| formula | symmetry | case | functional | remark | result |
|---|---|---|---|---|---|
| low quartz (silicon(IV) oxide) | - | silicon-site niobium, in the q = +1 charge state | r2SCAN | - | q_Bader(O) averaged over 4 atoms 1.8 Å from the defect center -1.31 e; q_Bader(Si) averaged over 4 atoms 3.3 Å from the defect center 3.23 e; q_Bader(O) averaged over 2 atoms 3.5 Å from the defect center -1.62 e; q_Bader(O) averaged over 4 atoms 3.6 Å from the defect center -1.61 e; q_Bader(O) for one atom 4.0 Å from the defect center -1.62 e |
| α-aluminum(III) oxide | R-3c | aluminum-site mercury, charge -1, atom: O with 3 Al at 1.80 to 1.91 Å, 2.5 Å from the defect | r2SCAN | - | net Bader charge on O in the ground state -1.62 e; Bader charge difference Δq of O (defective minus pristine crystal) 0.05 e |
| HfO2(-111) (monoclinic, hydroxylated, 2.3 terminal OH nm⁻² + 2.3 bridging OH nm⁻²) | - | O atom (bonded to C and Si; one of 2 alike) of intact adsorbed Si(OEt)4, 0.76 nm⁻² coverage | r²SCAN on r²SCAN+rVV10 geometries | - | O Bader charge (ground state) -1.38 e; Bader charge on core-ionised O, counting the hole's positive charge -0.79 e; adsorbate's uptake of Bader electrons in response to core ionisation (overstates the charge transfer) 0.16; range of initial-state O 1s core-level shifts among like atoms (max − min) 0.22 eV |
| bare AlN(10-10) | - | O atom (bonded to H and C, and to Al of the surface) of intact adsorbed acetylacetone (enol), coverage 1.08 per nm² | r²SCAN on r²SCAN+rVV10 geometries | at best metastable, as a reacted form is lower | O Bader charge (ground state) -1.27 e; Bader charge on core-ionised O, counting the hole's positive charge -0.81 e; adsorbate's uptake of Bader electrons in response to core ionisation (overstates the charge transfer) 0.26 |
| TiN(111)/HfO2(001)/TiN(111) heterostructure with HfO2 in the monoclinic phase | - | O atom (bonded to 3 Hf at 1.99 to 2.11 Å; 3.3 Å into the monoclinic HfO2(001) from the electrode's outer plane) in a stack | r2SCAN | one small model of the interface | O Bader charge (ground state) -1.36 e; core-hole-induced increase in on-site electron occupation for bands within about 1 eV of EF 0.00 |
| clean Ru(0001) surface | - | O atom (bonded to C, and to Ru of the surface) of intact adsorbed acetic acid, 0.99 nm⁻² coverage | r²SCAN on r²SCAN+rVV10 geometries | - | O Bader charge (ground state) -1.20 e; Bader charge on core-ionised O, counting the hole's positive charge -0.74 e; adsorbate's uptake of Bader electrons in response to core ionisation (overstates the charge transfer) 0.57 |
| O(2×1)/Mo(110) with threefold-hollow adsorption at θ_O = 0.5 | - | surface O atom (bonded to 3 Mo, and to Ti of the adsorbate; 0.1 Å above the adsorbate-free surface's top heavy atom) beside reacted TiCl4 (split into Cl2Ti (on Mo and O) and 2 × Cl (on Mo)), 0.89 nm⁻² coverage | r²SCAN on r²SCAN+rVV10 geometries | other products may be lower | O Bader charge (ground state) -1.17 e; Bader charge on core-ionised O, counting the hole's positive charge -0.79 e |
| amorphous InGaZnO4 with 6.9 OH per nm² | - | surface O atom (bonded to H and Ga, and to Si of the adsorbate; 1.1 Å below the adsorbate-free surface's top heavy atom) beside intact adsorbed SiH(NMe2)3, coverage 0.86 per nm² | r²SCAN on r²SCAN+rVV10 geometries | one small patch, and a learned potential made the glass; the surface is metastable, as it has a lower form; at best metastable, as a reacted form is lower | O Bader charge (ground state) -1.38 e; Bader charge on core-ionised O, counting the hole's positive charge -1.05 e |
| TiN(111), with a full layer of O in the places of the next N, and H on one O in three | - | surface O atom (bonded to 3 Ti; accepting an H bond from N; 0.1 Å below the adsorbate-free surface's top heavy atom) beside intact adsorbed NMe3, coverage 1.08 per nm² | r²SCAN on r²SCAN+rVV10 geometries | an idealized termination | O Bader charge (ground state) -1.29 e |
| clean (110) surface of RuAl | - | O atom (bonded to C, and to Al of the surface) of intact adsorbed COS, 1.00 nm⁻² coverage | r²SCAN on r²SCAN+rVV10 geometries | at best metastable, as a reacted form is lower | O Bader charge (ground state) -1.27 e; Bader charge on core-ionised O, counting the hole's positive charge -0.82 e; adsorbate's uptake of Bader electrons in response to core ionisation (overstates the charge transfer) 0.73 |
| bare NiSi(010), in the setting Pnma, whose b is the shortest axis | - | O atom (bonded to N, and to Si of the surface) of intact adsorbed NO, coverage 0.89 per nm² | r²SCAN on r²SCAN+rVV10 geometries | the thin slab distorts; the surface is metastable, as it has a lower form; at best metastable, as a reacted form is lower | O Bader charge (ground state) -0.99 e; Bader charge on core-ionised O, counting the hole's positive charge -0.64 e; adsorbate's uptake of Bader electrons in response to core ionisation (overstates the charge transfer) 0.63 |
| additional O atom in a-W36Si14N50 | - | in one cell, at the highest saddle of the easiest endless path, with nearby atoms W 2.01, W 2.03, W 2.06, Si 2.11, N 2.23 Å away | r2SCAN | a learned potential made the glass | Bader charge on O -1.20 e; estimated partial volume per O atom 8.9 Å³; displacement of the most displaced host atom (N) 0.31 Å |
| gaseous pivalic acid (tBuCOOH) | - | O atom (bonded to C), isolated molecule | r²SCAN on r²SCAN+rVV10 geometries | - | O Bader charge (ground state) -1.19 e; Bader charge on core-ionised O, counting the hole's positive charge -0.66 e |
| clean Ir(111) surface | - | O atom (in OH; bonded to H, and to 2 Ir of the surface) of the adsorbed product of the step H2O → OH* + H* (H2O dissociates at a bond to H), 0.98 nm⁻² coverage | r²SCAN on r²SCAN+rVV10 geometries | the product may have lower forms | O Bader charge (ground state) -1.08 e; Bader charge on core-ionised O, counting the hole's positive charge -0.80 e; adsorbate's uptake of Bader electrons in response to core ionisation (overstates the charge transfer) 0.59 |
| hafnium zirconate (HfZrO4) | Pc | oxygen-site fluorine, polar orthorhombic phase, Hf and Zr in alternate (001) planes, charge -1, on the O site with 2 Zr at 2.03 to 2.16 Å and 1 Hf at 2.13 Å, atom: O with 2 Zr at 2.08 to 2.21 Å, 2 Hf at 2.10 to 2.61 Å, 1 F at 2.44 Å and 2 O at 2.49 to 2.57 Å, 2.4 Å from the defect | r2SCAN | - | net Bader charge on O in the ground state -1.36 e; Bader charge difference Δq of O (defective minus pristine crystal) -0.04 e |
| rhombohedral LaAlO3 | R-3c | vacancy of Al, charge -3, atom: O with 1 Al at 1.81 Å and 4 La at 2.39 to 2.73 Å, 2.1 Å from the defect | r2SCAN | - | net Bader charge on O in the ground state -1.45 e; Bader charge difference Δq of O (defective minus pristine crystal) 0.10 e |
| bixbyite diindium trioxide | - | indium-site zinc neighboring interstitial hydrogen, charge 0, on the In site with 6 O at 2.13 to 2.23 Å, atom: O with 1 H at 1.01 Å, 3 In at 2.22 to 2.50 Å, 1 Zn at 2.38 Å and 1 O at 2.61 Å, 1.0 Å from the defect | r2SCAN | - | net Bader charge on O in the ground state -1.35 e; Bader charge difference Δq of O (defective minus pristine crystal) -0.06 e |
| bare, distorted (100) surface of cubic TaN | - | O atom (bonded to H and O; donating an H bond to N) of intact adsorbed H2O2, 0.65 nm⁻² coverage | r²SCAN on r²SCAN+rVV10 geometries | the thin slab distorts; the surface is metastable, as it has a lower form; at best metastable, as a reacted form is lower | O Bader charge (ground state) -0.60 e; Bader charge on core-ionised O, counting the hole's positive charge -0.56 e; adsorbate's uptake of Bader electrons in response to core ionisation (overstates the charge transfer) 1.02 |
| romarchite (tin(II) oxide) | - | interstitial hydrogen, in the q = +1 charge state | r2SCAN | - | q_Bader(O) averaged over 3 atoms 3.7 Å from the defect center -1.31 e; q_Bader(Sn) for one atom 3.8 Å from the defect center 1.33 e; q_Bader(O) for one atom 4.0 Å from the defect center -1.31 e; q_Bader(Sn) for one atom 4.1 Å from the defect center 1.27 e; q_Bader(O) for one atom 4.4 Å from the defect center -1.31 e; q_Bader(O) for one atom 5.1 Å from the defect center -1.31 e |
| hydroxylated (-111) surface of monoclinic ZrO2 with 4.5 bridging OH groups per nm² | - | surface O atom (bonded to 2 Zr, and to Zr of the adsorbate; 0.4 Å below the adsorbate-free surface's top heavy atom) beside the adsorbed product of the step (O)2Zr(NMe2)2* + H2O → (O)2Zr(NMe2)(OH)* + HNMe2 (earlier: Zr(NMe2)4 binds at O-H and loses NMe2 as HNMe2, then the grafted group loses NMe2 as HNMe2 to another O-H), 0.75 nm⁻² coverage | r²SCAN on r²SCAN+rVV10 geometries | the product may have lower forms | O Bader charge (ground state) -1.30 e; Bader charge on core-ionised O, counting the hole's positive charge -0.80 e |
| antiferrodistortive strontium titanium trioxide | - | oxygen vacancy neighboring a strontium vacancy, charge 0, on the O site with 2 Ti at 1.96 Å and 4 Sr at 2.67 to 2.85 Å | r2SCAN | - | q_Bader(O) averaged over 2 atoms 2.4 Å from the defect center -1.27 e; q_Bader(O) averaged over 2 atoms 2.5 Å from the defect center -1.27 e; q_Bader(Ti) averaged over 2 atoms 2.6 Å from the defect center 2.20 e; q_Bader(Sr) for one atom 3.1 Å from the defect center 1.62 e; q_Bader(O) for one atom 3.2 Å from the defect center -1.25 e; q_Bader(O) for one atom 3.4 Å from the defect center -1.32 e |
| hydroxyl-covered β-Ga2O3(010) slab with 5.8 terminal and 5.8 bridging OH per nm² of surface | - | O atom (in ClMoO2; bonded to Mo, and to Ga of the surface; accepting an H bond from O) of the adsorbed product of the step O-H* + MoO2Cl2 → O-MoO2Cl* + HCl, 0.73 nm⁻² coverage | r²SCAN on r²SCAN+rVV10 geometries | the product may have lower forms | O Bader charge (ground state) -0.95 e; Bader charge on core-ionised O, counting the hole's positive charge -0.63 e; adsorbate's uptake of Bader electrons in response to core ionisation (overstates the charge transfer) 0.37 |
| anatase titanium(IV) oxide | I4_1/amd | titanium vacancy neighboring interstitial hydrogen, in the q = -3 charge state | r2SCAN | - | q_Bader(O) for one atom 1.4 Å from the defect center -1.27 e; q_Bader(O) for one atom 1.7 Å from the defect center -1.08 e; q_Bader(O) averaged over 3 atoms 2.4 Å from the defect center -1.04 e; q_Bader(O) for one atom 2.6 Å from the defect center -1.01 e; q_Bader(Ti) for one atom 2.7 Å from the defect center 2.31 e; q_Bader(Ti) for one atom 2.8 Å from the defect center 2.30 e |